{"formula": "orthorhombic antipolar ZrO₂ (space group No. 61, Pbca) containing scandium on 18.8% of its cation sites and charge-balancing oxygen vacancies on 4.69% of its O sites", "case": "stress-free, one quasi-random Zr26Sc6O61 cell", "xc": "r2SCAN+rVV10", "mean Bader charge of Sc [e]": 2.12, "mean Bader charge of Zr [e]": 2.68, "mean Bader charge of O [e]": -1.35}
{"formula": "amorphous InGaZnO₄ quenched at 3 K/ps", "case": "Ga atom (bonded to 4 O; 3.61 Å from the defect) at an O vacancy holding one H (charge +1; as H on metal; the missing O was bonded to 2 In, 1 Ga and 1 Zn; nearest metals In at 2.1 Å, Zn at 2.2 Å, Ga at 2.2 Å, In at 2.8 Å and Ga at 3.3 Å)", "xc": "r2SCAN", "remark": "not checked against measurements; a learned potential made the glass; includes a lasting rearrangement of the glass; without the cell's charged background, about 0.2 eV higher per unit of positive charge; with the core hole its sign may differ", "initial-state Ga 1s binding-energy shift (relative to its element's mean in the defect-free film) [eV]": -0.04, "initial-state Ga 1s binding-energy shift (relative to the same atom without the defect) [eV]": 0.05}
{"formula": "H-covered GaP(001), 2×2 reconstructed", "case": "reaction Zn(CH3)2(g) + H* → ZnCH3* + CH4(g) (exchange with a surface group; the molecule's C atom bonds to the surface group's H atom, and the rest of the molecule stays on the surface) at a surface P atom, one H on each dimer, 1.18 nm² cell", "xc": "HSE06-D3(BJ)//r2SCAN+rVV10", "remark": "not checked against measurements", "activation barrier (from the adsorbed state) [eV]": 0.98, "transition-state energy (relative to the separated reactants) [eV]": 0.35, "reverse barrier (from the adsorbed products) [eV]": 1.80, "overall barrier (largest rise from any state to a later one, desorption included) [eV]": 0.98}
{"formula": "splitting of a free CFCl₂ molecule into neutral CCl₂ and F fragments", "xc": "r2SCAN-D4//ωB97X-D3(BJ)", "remark": "not checked against measurements", "bond dissociation energy at 0 K [eV]": 4.40}
{"formula": "O vacancy with added H near the interface of amorphous Al2O3 on β-Ga2O3(-201)", "case": "1.1 Å into the β-Ga2O3 from interface 1", "xc": "r2SCAN", "remark": "one site in one model; shallow levels aren't counted; the passivant doesn't stay bonded at the defect; its depth differs with its charge", "stable charge with the Fermi level at the VBM of β-Ga2O3 [e]": 3, "stable charge with the Fermi level at the CBM of β-Ga2O3 [e]": 1}
{"formula": "gas-phase reaction MoOCl4 → MoOCl3 + Cl", "xc": "a collision-limit estimate on PBE0-D3(BJ)", "remark": "not checked against measurements", "log10 of an upper bound on the high-pressure rate constant in s⁻¹ (200 °C)": -4.1, "log10 of an upper bound on the high-pressure rate constant in s⁻¹ (300 °C)": -0.3, "log10 of an upper bound on the high-pressure rate constant in s⁻¹ (400 °C)": 2.4}
{"formula": "single Cu atom on freestanding 1H-WS₂ monolayer with two adjacent S column vacancies (four S atoms missing)", "xc": "r2SCAN+rVV10", "remark": "this method missed its lab check", "energy relative to the free atom (at the transition state for passing through) [eV]": -1.55, "energy relative to bulk Cu (at the transition state for passing through) [eV]": 2.59, "energy relative to an adatom on the pristine sheet (at the transition state for passing through) [eV]": -0.10}
{"formula": "gas-phase reaction MoHCl3(NCMe)2 → MoCl2(NCMe)2 + HCl", "case": "NCMe: acetonitrile", "xc": "transition-state theory on CCSD(T)//PBE0-D3(BJ)", "remark": "not checked against measurements; the products need a change of spin", "log10 of the high-pressure rate constant in s⁻¹ (200 °C)": -2.5, "log10 of the high-pressure rate constant in s⁻¹ (300 °C)": 0.4, "log10 of the high-pressure rate constant in s⁻¹ (400 °C)": 2.4}
{"formula": "the aqueous cleavage of the Si-O bond of Si(OSiH3)2F-OSiH3 (a cluster model of SiO2) by HF2⁻", "case": "3 further explicit waters, etchant at 1 mol/L, associative path", "xc": "ωB97M-V/SMD//B3LYP-D4", "remark": "this method missed its lab check", "Gibbs energy of the product complex relative to the separated reactants (25 °C) [kJ/mol]": 3.0}
{"formula": "clean Ru(0001)", "case": "reaction CHO2* → H* + CO2 at a full inhibitor layer of HCOOH (bound by HCOOH → CHO2* + ½ H2; 7.6 per nm²), 1.57 nm² cell", "xc": "transition-state theory on rev-vdW-DF2//r2SCAN+rVV10", "remark": "r2SCAN+rVV10 missed its lab check on layers' densities and losses; a higher saddle may lie on the way", "Arrhenius activation energy of the forward reaction (250 °C) [eV]": 0.80, "log10 of the rate constant of the forward reaction in s⁻¹ (250 °C)": 5.5, "log10 of the reverse rate constant in s⁻¹ (250 °C)": 12.6}
{"formula": "(OH + H)/Si₀.₅Ge₀.₅(100) (one Si–OH and one Ge–H per dimer, alternate sides of the row)", "case": "etch step (*Ge)(*GeH)(*Si)Si(OH) + H2O(g) → (*Ge)(*Si)Si(OH)2 + *GeH2 (H2O breaking the Si-Ge dimer bond), at the Si that starts bonded to O at 1.66, Si at 2.36, Ge at 2.40 and Ge at 2.46 Å, whose 2.46 Å bond breaks, 1.22 nm² cell", "xc": "transition-state theory on HSE06-D3(BJ)//r2SCAN+rVV10", "remark": "r2SCAN+rVV10 missed its lab check on barriers; one random arrangement of the alloy", "log10 of the rate of crossing the barrier in s⁻¹ (from the gas at 1 Torr, per free site, 25 °C)": -11.5, "log10 of the rate of crossing the barrier in s⁻¹ (from the gas at 1 Torr, per free site, 250 °C)": -5.5, "log10 of the rate of crossing the barrier in s⁻¹ (from the gas at 1 Torr, per free site, 600 °C)": -2.2, "log10 of the rate constant of crossing the barrier in s⁻¹ (from the adsorbed state, 25 °C)": -11.1, "log10 of the rate constant of crossing the barrier in s⁻¹ (from the adsorbed state, 250 °C)": -1.2, "log10 of the rate constant of crossing the barrier in s⁻¹ (from the adsorbed state, 600 °C)": 4.1}
{"formula": "HfCl₄/Ti(0001), clean surface", "case": "coverage 0.84 per nm², reacted: split into HfCl2 (on Ti) and 2 × Cl (on Ti), 2 Hf-Cl bonds opened", "xc": "vdW-DF2", "remark": "the same calculation in r2SCAN+rVV10 missed its lab check; other products may be lower", "reactive adsorption energy from the gas (negative if exothermic) [eV]": -3.81}
{"formula": "alpha-aluminium oxide", "sg": "R3̄c", "case": "C_O-Va_O, charge 0, C1 symmetry, local vibrational mode: the 2nd highest of 2, mainly a stretch of Al-C", "xc": "r2SCAN", "remark": "its lab check passed, but had no case like this; may lie within the host's longitudinal optical band", "harmonic wavenumber [cm-1]": 894}
{"formula": "Ta(CH₂)_ads → Ta_ads + CH₂_ads step on the Si-terminated TaSi₂(101̄2) surface", "xc": "rev-vdW-DF2", "remark": "the barrier may be too low, as DFT didn't follow the whole path", "Ta-C distance in the transition state (breaking bond) [Å]": 2.68, "magnitude of the transition state's imaginary frequency (rigid slab) [cm-1]": 93, "net Bader charge on the adsorbate in the transition state [e]": -0.45, "zero-point correction to the forward barrier [eV]": -0.04}
{"formula": "adsorbed Ir cluster of size n = 5 on Cu(100)", "case": "lowest form found, unreacted with the surface", "xc": "r2SCAN+rVV10", "remark": "this method missed its lab check; a larger cell may hold a lower, longer shape; rests on an intact structure that is metastable against reacting with the surface", "energy to split into adsorbed clusters of 3 and 2 atoms [eV]": 1.54}
{"formula": "methylated amorphous SiO₂ with 2.8 Si-CH₃/nm² and 1.4 OH/nm² (model of SiOCH)", "case": "reaction O-H* + B2H6 → O-BH2* + BH3* + H2 (with further changes of bonds), 1.45 nm² cell", "xc": "ωB97M-V//r2SCAN+rVV10 with a CCSD(T) cluster correction", "remark": "r2SCAN+rVV10 missed its lab check on barriers; one patch of a glass that a learned potential made; other bonds change too; the slab may have a lower form", "transition-state energy (relative to the separated reactants) [eV]": 0.81}
{"formula": "the aqueous equilibrium [NbO(C3H2O4)(OH)(H2O)2] ⇌ [NbO(C3H2O4)(OH)2(H2O)]⁻ + H⁺", "case": "ligand, in any protonation state: malonate", "xc": "ωB97M-V/SMD//B3LYP-D4 with 12 explicit outer waters plus a DLPNO-CCSD(T) correction found without them", "remark": "the same calculation in ωB97M-V/SMD missed its lab check; the method's mean absolute error on like measurements is 1.9 log units", "pKa at 25 °C": 1.8}
{"formula": "carbon–chlorine neutral-atom pair in isolation", "case": "lowest electronic state found, head-on collision, by centre-of-mass energy", "xc": "scalar-relativistic Hartree-Fock", "remark": "not checked against measurements", "distance of closest approach (at 1000 eV) [Å]": 0.3086, "distance of closest approach (at 3000 eV) [Å]": 0.1788}
{"formula": "polar orthorhombic (Pca21) ZrO2 with La on 12.5% of the cation sites and compensating vacancies on 3.12% of the O sites", "case": "stress-free, one quasi-random Zr28La4O62 cell, single domain, axis 1 the long one and 3 along the polarization as counted from fluorite", "xc": "PBEsol", "remark": "not checked against measurements; the polar phase is strongly distorted", "elastic constant C44 [GPa]": 63, "elastic constant C55 [GPa]": 55, "elastic constant C66 [GPa]": 73}
{"formula": "the gas-phase dissociative electron attachment e⁻ + CoCl2Br → CoCl2 + Br⁻", "xc": "PBE0-D3(BJ)//ωB97X-D3(BJ)", "remark": "not checked against measurements", "thermochemical threshold energy at 0 K [eV]": -1.84}
{"formula": "rocksalt scandium monoarsenide", "sg": "Fm3̄m", "case": "r2SCAN structure", "xc": "r2SCAN with spin–orbit coupling + Boltzmann transport with a constant relaxation time", "remark": "the same calculation in r2SCAN missed its lab check on Hall coefficients for a constant mean free path; the mean Hall coefficient's sign depends on the scattering that is assumed", "ordinary weak-field Hall coefficient at 295 K (negative if electron-like) [×10⁻¹⁰ m³/C]": 0.934}
{"formula": "cyclo[CH2CH2CH2CH2CHCH] adsorbed on N/Ti-terminated TiN(100)", "xc": "r2SCAN+rVV10//rev-vdW-DF2", "remark": "the same calculation in rev-vdW-DF2 missed its lab check", "adsorption energy (negative if bound) [eV]": -0.80, "formation energy (against CH4(g) and H2(g)) [eV]": 5.11}
{"formula": "O-site N dopant in amorphous InGaZnO (In/Ga/Zn = 2/2/1)", "case": "at an O site originally bonded to Ga at 1.85 Å, Ga at 1.86 Å, In at 2.25 Å, Fermi level at the conduction band minimum, against ½N2 and ½O2", "xc": "DD-PBE0", "remark": "a learned potential made the glass; not checked against measurements, and a related check on crystals missed; a single hole may be bound too weakly; one site in one model", "formation energy (charge 0) [eV]": 4.65}
{"formula": "SiO₂ film on the Si(111) substrate", "case": "interstitial H (charge -1; 6.0 Å into the amorphous SiO2 from the interface; nearest its centre are H at 0.0 Å, Si at 1.5 Å and O at 2.2 Å) in a stack", "xc": "PBEsol on HSE06 geometries", "remark": "atoms' shifts narrowly missed their lab check; one small model of the interface", "initial-state Si 2p binding-energy shift caused by the defect (one atom 1.5 Å from the defect's centre) [eV]": -1.61, "initial-state O 1s binding-energy shift caused by the defect (one atom 2.2 Å from the defect's centre) [eV]": -2.21, "initial-state O 1s binding-energy shift caused by the defect (one atom 2.3 Å from the defect's centre) [eV]": -1.98, "initial-state Si 2p binding-energy shift caused by the defect (one atom 2.5 Å from the defect's centre) [eV]": -1.09, "initial-state O 1s binding-energy shift caused by the defect (one atom 2.6 Å from the defect's centre, the lower in value of 2 sorts there) [eV]": -1.27, "initial-state O 1s binding-energy shift caused by the defect (one atom 2.6 Å from the defect's centre, the higher in value of 2 sorts there) [eV]": -0.73}
{"formula": "m-hafnium dioxide", "case": "Va_Hf-Hᵢ, charge -3", "xc": "r2SCAN", "remark": "such values missed their lab check, which had only other elements; the frozen core may make Hf's shifts 10 to 20% too large", "initial-state Hf 4f binding-energy shift from the perfect crystal (one atom 3.0 Å from the defect's centre, the lower in value of 2 sorts there) [eV]": -0.96, "initial-state Hf 4f binding-energy shift from the perfect crystal (one atom 3.0 Å from the defect's centre, the higher in value of 2 sorts there) [eV]": -0.52, "initial-state Hf 4f binding-energy shift from the perfect crystal (one atom 3.3 Å from the defect's centre) [eV]": -0.44, "initial-state Hf 4f binding-energy shift from the perfect crystal (one atom 3.5 Å from the defect's centre, the lower in value of 2 sorts there) [eV]": -0.92, "initial-state Hf 4f binding-energy shift from the perfect crystal (one atom 3.5 Å from the defect's centre, the higher in value of 2 sorts there) [eV]": -0.71, "initial-state Hf 4f binding-energy shift from the perfect crystal (one atom 3.9 Å from the defect's centre) [eV]": -0.72}
{"formula": "reaction Si₂H₆* + Cl* → SiH₃SiH₂* + HCl* on the Ni/Si-terminated NiSi(111) surface", "xc": "r2SCAN+rVV10//rev-vdW-DF2", "remark": "not checked against measurements", "reaction energy (each species adsorbed separately) [eV]": 0.82}
{"formula": "rutile TiO2 with 3 Hf for Ti in 8 formula units", "case": "one quasi-random cell, stress-free, space group Imm2", "xc": "r2SCAN+rVV10", "remark": "not checked against measurements", "mean bond length of Ti [Å]": 1.954, "shortest bond of Ti [Å]": 1.869, "effective coordination number of Ti": 5.6, "largest displacement of Ti from its ideal site [Å]": 0.19, "mean bond length of Hf [Å]": 2.065, "shortest bond of Hf [Å]": 2.049}
{"formula": "clean (001) surface of GaAs in the c(4×4)β structure", "case": "reaction Zn(CH3)2(g) → ZnCH3* + CH3* (dissociative adsorption) at the two atoms of one dimer (bare As and bare As), the dimer is the middle one of its block, 1.28 nm² cell", "xc": "r2SCAN+rVV10", "remark": "other bonds change too", "zero-point correction to the activation barrier (from the adsorbed state) [eV]": -0.02, "zero-point correction to the transition-state energy (relative to the separated reactants) [eV]": 0.01, "zero-point correction to the reaction energy (from the separated reactants to the product) [eV]": 0.06}
{"formula": "hafnium zirconate", "sg": "Pc", "case": "C_O center, an ordered alloy, in its lowest form at each charge", "xc": "DD-r2SCAN", "remark": "the supercell may bias an open shell's anisotropy; not checked against measurements", "slope of the formation energy with tensile biaxial strain in the (001) plane (charge +3, Fermi level at the valence band top) [meV/%]": -116, "slope of the formation energy with tensile strain under uniaxial stress along [100] (charge +3, Fermi level at the valence band top) [meV/%]": -37}
{"formula": "gas-phase reaction Zr(tBu)Cl3 → ZrCl3 + tBu", "xc": "ωB97M(2)//PBE0-D3(BJ)", "remark": "not checked against measurements", "bond dissociation enthalpy at 298 K [kJ/mol]": 258.5}
{"formula": "wurtzite beryllia", "sg": "P6₃mc", "case": "Bᵢ center", "xc": "r2SCAN with HSE06 band edges", "remark": "a lower state may be missing; the guest may have taken a host atom's site; an unsure finite-size correction; the host's gap may be too narrow", "transition level above valence band (+3/+1) [eV]": 4.68, "transition level below conduction band (+3/+1) [eV]": 4.88}
{"formula": "gaseous MoCp2F2⁺", "case": "doublet, cation of: bis(cyclopentadienyl)difluoromolybdenum", "xc": "ωB97X-D3(BJ)", "highest Hirshfeld spin population on one cyclopentadienyl ligand": 0.03, "Hirshfeld spin population on each F atom": 0.08}